monoclinic zirconium aluminum nitride Zr2AlN in C2/m by r2SCAN+D3(BJ)-ATM+SOC -> mean density of states in a window of roughly ±0.4 eV centred on E_F 0.355 states/eV per atom
zinc-blende gallium bismuthide in F-43m by AM05 -> mean density of states in a window of roughly ±0.4 eV centred on E_F 0.118 states/eV per atom, ω_max(Γ) of the simulation cell 183.6 cm^-1
trigonal Sn3ZrS7Te in P3m1 by r2SCAN+D3(BJ) -> mean density of states in a window of roughly ±0.4 eV centred on E_F 0.140 states/eV per atom
tetragonal Ca-Y-Pt-Au compound CaY2Pt2Au in I4mm by MS-B86bl -> mean density of states in a window of roughly ±0.4 eV centred on E_F 0.544 states/eV per atom, ΔE_mix vs. P4/mmm CaY2Au3 and P4/mmm CaY2Pt3 5.184 meV/atom
Sc6In3P2N in C2/m by r2SCAN -> mean density of states in a window of roughly ±0.4 eV centred on E_F 0.461 states/eV per atom, ω_max(Γ) of the simulation cell 403.4 cm^-1, ΔE_mix vs. R-3m Sc2InN and R-3m Sc2InP 40.67 meV/atom
monoclinic lanthanum monochloride in C2/m by rVV10 -> mean density of states in a window of roughly ±0.4 eV centred on E_F 1.160 states/eV per atom, ω_max(Γ) of the simulation cell 227.0 cm^-1
monoclinic Ag-In-Sn compound Ag10InSn in C2/m by HISS -> mean density of states in a window of roughly ±0.4 eV centred on E_F 0.216 states/eV per atom
Ag2In2SeS3 in Pm by LAK -> mean density of states in a window of roughly ±0.4 eV centred on E_F 0.047 states/eV per atom
monoclinic Sc-Mn-Ru-Sn compound Sc4Mn5RuSn2 in C2/m by r2SCAN+rVV10 -> mean density of states in a window of roughly ±0.4 eV centred on E_F 0.723 states/eV per atom, spin polarization around the Fermi energy -42.21 %, largest local spin magnetic moment μ_spin 3.823 μB
triclinic Ta-W-Mo compound TaW4Mo in P-1 by LDA -> mean density of states in a window of roughly ±0.4 eV centred on E_F 0.423 states/eV per atom
tetragonal ZrTa3Si4Te4 in I4mm by r2SCAN+D3(BJ) -> mean density of states in a window of roughly ±0.4 eV centred on E_F 0.352 states/eV per atom
cubic niobium metal in Pm-3n by PBEsol -> mean density of states in a window of roughly ±0.4 eV centred on E_F 1.371 states/eV per atom, ω_max(Γ) of the simulation cell 226.8 cm^-1
trigonal Ca-Y-Al compound Ca3YAl8 in P3m1 by HSE06 -> mean density of states in a window of roughly ±0.4 eV centred on E_F 0.429 states/eV per atom
ε-dititanium nitride in P42/mnm by rSCAN -> mean density of states in a window of roughly ±0.4 eV centred on E_F 0.473 states/eV per atom
Ti2SO2 in C2 by LDA -> mean density of states in a window of roughly ±0.4 eV centred on E_F 0.439 states/eV per atom
orthorhombic Nb-Co-Ir-Al compound Nb3CoIr2Al6 in Cmmm by LDA -> mean density of states in a window of roughly ±0.4 eV centred on E_F 0.391 states/eV per atom
orthorhombic Ca-Mg-Ag-Au compound Ca6Mg3AgAu2 in Cmmm by AM05 -> mean density of states in a window of roughly ±0.4 eV centred on E_F 0.730 states/eV per atom
rhombohedral Mn3Ge4S3Se4 in R3m by PBEsol (remark: not the ground state) -> mean density of states in a window of roughly ±0.4 eV centred on E_F 0.288 states/eV per atom, spin polarization around the Fermi energy 0.76 %, largest local spin magnetic moment μ_spin 4.225 μB
tetragonal Ba-Zn compound BaZn in P4/mmm by r2SCAN -> mean density of states in a window of roughly ±0.4 eV centred on E_F 0.812 states/eV per atom, orientationally averaged unscreened plasma frequency 4.950 eV, in-plane Drude plasma frequency 4.959 eV, c-axis unscreened plasma energy 4.932 eV, (ρλ)_avg over directions 13.62 10⁻¹⁶ Ω m², ρλ figure of merit for basal-plane transport 13.57 10⁻¹⁶ Ω m²
tetragonal Mg-Y compound MgY2 in P4/mmm by r2SCAN -> mean density of states in a window of roughly ±0.4 eV centred on E_F 1.235 states/eV per atom, ω_max(Γ) of the simulation cell 227.7 cm^-1
monoclinic Rb3KN4F2 in Cm by r2SCAN -> mean density of states in a window of roughly ±0.4 eV centred on E_F 0.401 states/eV per atom, ω_max(Γ) of the simulation cell 1942 cm^-1, ΔE_mix vs. C2/m K2N2F and C2/m Rb2N2F 3.26 meV/atom
monoclinic chromium aluminum indium boride Cr4AlInB4 in C2/m by LDA -> mean density of states in a window of roughly ±0.4 eV centred on E_F 0.637 states/eV per atom, ΔE_mix vs. Cmmm Cr2AlB2 and Cmmm Cr2InB2 33.49 meV/atom
trigonal copper cadmium zinc sulfide Cu3CdZn2S6 in P3m1 by PBEsol -> mean density of states in a window of roughly ±0.4 eV centred on E_F 0.518 states/eV per atom, isotropic shear modulus μ (Hill approximation) 21.59 GPa, polycrystalline Young's modulus (Hill) 59.48 GPa, elastic tensor component C11 105.9 GPa, elastic tensor component C12 67.23 GPa, elastic tensor component C13 58.70 GPa
orthorhombic CaMnRhAsP in Imm2 by r2SCAN -> mean density of states in a window of roughly ±0.4 eV centred on E_F 0.480 states/eV per atom, ω_max(Γ) of the simulation cell 427.3 cm^-1, ΔE_mix vs. I-4m2 CaMnRhP2 and I-4m2 CaMnRhAs2 -2.952 meV/atom